Computed values

According to r2SCAN+rVV10, the (101̄) surface plane of Sc₂AgNaO₄ [P2/m] (remark: from the mean of two faces 0.7 eV apart) has a semilocal electron affinity of 1.83 eV and a semilocal ionisation energy of 4.44 eV.
At the DFT-r2SCAN level, the (011) surface of KCuHfS3 [Cmcm] shows a surface energy of 0.5 J/m2.
At the DFT-r2SCAN level, Na₃Ge₃TaSi₂O₁₄ [P1] shows a volume of 12 Å³/atom.
According to r2SCAN+rVV10, MoW₂TaHfLaS₁₀ [P2₁/m] has a density of 6.32 g/cm³, an energy above competing phases of 71 meV/atom and a cohesive energy of 5.86 eV/atom.
According to DFT-r2SCAN, the (111̄) surface plane of ZnLi₄TeO₆ [C2] (remark: may be polar) has a surface energy of 1.0 J/m2.
At the r2SCAN+U, with faces that a learned potential relaxed and DFT didn't level, NiCaSi₂O₆ [C2/c] shows a formation energy of a 5 nm particle, from slabs that a learned potential relaxed and DFT didn't of -2.770 eV per atom.
According to DFT-r2SCAN, sodium hafnate [C2/m] has a shear modulus of 62 GPa and a Young's modulus of 153 GPa.
According to HSEsol, Mg13InTe7Se7 [P1] has a calculated band gap with spin-orbit coupling of 1.60 eV, a density of 3.76 g/cm³ and an energy above competing phases of 65 meV/atom.
At the DFT-HSE06 level, SnGeF8 [C2/m] shows a calculated band gap of 6.4 eV.
According to DFT-r2SCAN, interstitial H in LiZr2Ta3N6 [P63/mcm] has a binding energy of one added H atom of -1.39 eV, a volume that one added H atom takes up of 2.6 Å³ and a change of the cell's net moment with one H atom added of 0.00 μB.
According to DFT-r2SCAN, a Cu interstitial defect in magnesium sulphide [P4mm] has a binding energy of one added Cu atom of 0.19 eV, a volume that one added Cu atom takes up of -14.0 Å³ and a change of the cell's net moment with one Cu atom added of 1 μB.
According to DFT-r2SCAN, the (010) surface plane of FeMnZr [Imma] has a surface energy of 2.1 J/m2.
At the r2SCAN+rVV10 level, indium(III) arsenate [Pnma] shows a mean electron mass of 0.34 m_e.
According to DFT-r2SCAN, Ga₃₆AsN₃₅ [Pm] has a density of 6.10 g/cm³, an energy above competing phases of 41 meV/atom, a cohesive energy of 4.39 eV/atom and a states at Fermi level of 0.01 per eV per atom.
At the r2SCAN, against HSE06's band edges level, a H interstitial defect in boron arsenide [R3m] shows a defect's donor level, below the conduction-band bottom of 1.46 eV, a defect's acceptor level, above the valence-band top of 0.99 eV, a defect's deepest level, from the nearer band edge of 0.90 eV and a formation energy of interstitial H⁺ at the valence-band top of 2.66 eV.
According to DFT-HSE06, InBiO₄ [P2/c] has a calculated band gap of 1.1 eV.
According to r2SCAN+rVV10, NaSn2Sb2 [C2/m] has a net moment of 0.0 μB/atom.
At the r2SCAN+rVV10 level, CoLa₈Te₇ [Fm3̄m] shows a bulk modulus of 56 GPa.
According to DFT-r2SCAN, Sc4ZrNb5InC8 [P2/m] has a net moment of 0.0 μB/atom.
At the r2SCAN+rVV10 level, the (111̄) surface plane of SnCd₃₀Se₂₂S₁₀ [Cm] shows a surface energy of 0.5 J/m2.
According to the study of adsorption in BEEF-vdW (on RPBE's structures), the (112) surface plane of RhNi₂P [Cmcm] has a spread of the adsorption energy of C over BEEF-vdW's ensemble of 0.32 eV, a spread of the adsorption energy of CH3 over BEEF-vdW's ensemble of 0.17 eV and a spread of the adsorption energy of C less that of CH3 over BEEF-vdW's ensemble of 0.27 eV.
According to r2SCAN+rVV10, the (110) surface plane of AuCs₂H₂ [I4/mmm] has a surface energy of 0.3 J/m2.
According to r2SCANh, SnCd₁₅Ge₈Si₈P₃₂ [P4̄] has a net moment of 0.0 μB/atom.
At the DFT-HSE06 level, ScCsO₂ [P6₃/mmc] shows a calculated band gap of 3.8 eV.
According to DFT-r2SCAN, AlCo₂La [Pmma] has a volume of 19 Å³/atom.
At the DFT-r2SCAN level, AlNiLi₂ [F4̄3m] shows a density of 3.25 g/cm³, an energy above competing phases of 145 meV/atom, a cohesive energy of 3.04 eV/atom and a states at Fermi level of 0.43 per eV per atom.
According to DFT-r2SCAN, InMgF₅ [C2/c] has a net moment of 0.0 μB/atom.
At the DFT-r2SCAN level, half-Heusler SnPtTh shows an energy of formation of -1.2 eV/atom.
According to r2SCAN+rVV10, GaKCs₂Sb₂ [Ibam] has a volume of 40 Å³/atom.
At the DFT-r2SCAN level, the (001) surface plane of AuAg₂Ti [P4/nmm] shows a surface energy of 1.1 J/m2.
At the DFT-HSE06 level, WSi₂P₄ [P2₁/m] shows a calculated band gap of 0.0 eV.
At the DFT-r2SCAN level, KNa2VO4 [I-42m] shows a density of 2.78 g/cm³, an energy above competing phases of 1 meV/atom and a cohesive energy of 4.74 eV/atom.